| Formula | Space group | System | Functional | Result |
|---|---|---|---|---|
| scandium magnesium carbide (Sc2MgC) | R-3m, No. 166 | - | r2SCAN meta-GGA | position of the reflectivity dip 700 nm; reflectance at the dip 46 % |
| BaTeSe | C2, No. 5 | - | r²SCAN+rVV10 | Bader volume averaged over Ba sites 28.6 Å3; Bader volume averaged over Te sites 43.4 Å3; Bader volume averaged over Se sites 38.4 Å3 |
| Ca-Au-Ga-Al compound Ca2Au2GaAl3 | Cm, No. 8 | - | r2SCAN meta-GGA | unscreened plasma frequency 4.34 eV; RMS Fermi velocity 7.20 ×10⁵ m/s; ρλ 20.2 ×10⁻¹⁶ Ω m²; lowest plasma frequency ω_p 3.49 eV; maximum Drude plasma frequency 5.33 eV; best-axis ρλ 14.0 ×10⁻¹⁶ Ω m² |
| rubidium tantalum palladium sulfide (Rb2TaPd3S6) | Fmmm, No. 69 | - | r2SCAN meta-GGA | N(E_F) including spin-orbit coupling 0.44 per eV per atom |
| PaSiB | P-6m2, No. 187 | - | r2SCAN meta-GGA | reflectance at 450 nm 48 %; reflectance at 550 nm 47 %; reflectance at 633 nm 48 %; reflectance at 650 nm 49 % |
| Ba-Cu-In compound Ba2Cu2In | Cmmm, No. 65 | - | r2SCAN meta-GGA | imaginary part of the dielectric constant due to interband transitions at 0.5 eV 55; imaginary part of the dielectric constant due to interband transitions at 0.75 eV 40; imaginary part of the dielectric constant due to interband transitions at 1 eV 24; imaginary part of the dielectric constant due to interband transitions at 1.25 eV 16; imaginary part of the dielectric constant due to interband transitions at 1.5 eV 16; imaginary part of the dielectric constant due to interband transitions at 2 eV 11 |
| Ag2TeBr6 | R-3, No. 148 | - | r²SCAN shifted to the HSE06 gap with spin–orbit coupling | refractive index extrapolated to infinite wavelength 2.44; electronic dielectric constant 5.93; 589 nm refractive index 2.73; Δn (long-wavelength limit) 0.066; birefringence at 589 nm 0.115; optical absorption edge at 1 μm⁻¹ (direct transitions only) 2.69 eV |
| Mg-Ir-Al compound Mg16IrAl12 | R3m, No. 160 | 193Ir Mössbauer resonance | r2SCAN meta-GGA | Ir Mössbauer shift δ (w.r.t. Ir metal) 0.26 mm/s |
| NaZnSiO3(OH) | P212121, No. 19 | - | r2SCAN meta-GGA | band gap pressure coefficient 33.7 meV/GPa; theoretical band gap volume deformation potential -2.46 eV; theoretical direct-gap volume deformation potential a_V -2.46 eV; bulk modulus −V(∂P/∂V) 72.8 GPa |
| Pd-Cu-Au compound Pd5CuAu6 | Cmmm, No. 65 | - | r2SCAN meta-GGA | imaginary part of the dielectric constant due to interband transitions at 3 eV 9.9; imaginary part of the dielectric constant due to interband transitions at 5 eV 4.6 |
| magnesium palladium platinum phosphide (Mg3Pd4Pt3P2) | Cmmm, No. 65 | - | r2SCAN meta-GGA | N(E_F) including spin-orbit coupling 0.30 per eV per atom |
| Pd8TeSe2 | C2/m | - | r2SCAN meta-GGA | unscreened free-carrier plasma energy ħω_p 3.49 eV; lowest of the three principal unscreened plasma energies 2.56 eV; LSPR quality factor −ε′/ε″ (λ = 633 nm) 0.18; absorptance averaged over the solar spectrum in the opaque limit 42 %; T_vis of a 10 nm film 28 %; spectral width of the hyperbolic regime 0.00 eV |